First-principles data

crystal, symmetry, system, functional, remark, result
2H-tungsten diselenide, -, +2% uniaxial strain along [11-20], GFN1-xTB (tight binding), -, strain energy 3.936 meV/atom; uniaxial tensile stress (negative in compression) 3.250 GPa
γ-CuBr, F-43m, -0.8% uniaxial strain along [110], PET-MAD-S 1.6 (machine-learned potential), -, strain energy 0.154 meV/atom; uniaxial tensile stress (negative in compression) -0.264 GPa
fluorite-type cobalt disilicide, "Fm-3m, No. 225", "+1.6% biaxial strain in the (001) plane, other dimensions held", MACE-MPA-0 (machine-learned potential), -, strain energy 8.023 meV/atom; half-trace of the in-plane stress tensor (compression negative) 5.897 GPa
2H-gallium antimonide, -, +3.6% biaxial strain in the (0001) plane, PET-MAD-S 1.6+D3(BJ) (machine-learned potential), -, strain energy 26.51 meV/atom; half-trace of the in-plane stress tensor (compression negative) 3.906 GPa
monoclinic Cd2Hg2SeTe3, "Cm, No. 8", +1.12% shear strain between [100] and [010], RPBE, -, strain energy 0.133 meV/atom; shearing stress 0.109 GPa
hexagonal CuIn2SnO6, "P-6m2, No. 187", -0.5% biaxial strain in the (0001) plane, CHGNet 0.3.0 (machine-learned potential), -, strain energy 0.475 meV/atom; half-trace of the in-plane stress tensor (compression negative) -1.191 GPa
Fe2PtNi9, P4/mmm, +3% biaxial strain in the (100) plane, MACE-MPA-0 (machine-learned potential), -, strain energy 14.92 meV/atom; half-trace of the in-plane stress tensor (compression negative) 6.400 GPa
orthorhombic CsCu2Cl3, "Cmcm, No. 63", +4.5% biaxial strain in the (001) plane, SevenNet-l3i5 (machine-learned potential), -, strain energy 4.839 meV/atom; half-trace of the in-plane stress tensor (compression negative) 0.609 GPa
rhombohedral PdAu, "R-3m, No. 166", +2.4% biaxial strain in the (0001) plane, PBEsol, doubtful, strain energy 13.87 meV/atom
CdSbS2Br, C2/m, -3% uniaxial strain along [100], PET-MAD-S 1.6 (machine-learned potential), -, strain energy 3.046 meV/atom; uniaxial tensile stress (negative in compression) -1.288 GPa
cubic aluminum phosphide, -, "-3% biaxial strain in the (110) plane, other dimensions held", PBE, -, strain energy 25.21 meV/atom; half-trace of the in-plane stress tensor (compression negative) -6.757 GPa
orthorhombic barium titanate, -, -0.75% uniaxial strain along [001], rigid-ion Morse (force field), doubtful, strain energy 0.531 meV/atom; uniaxial tensile stress (negative in compression) -1.767 GPa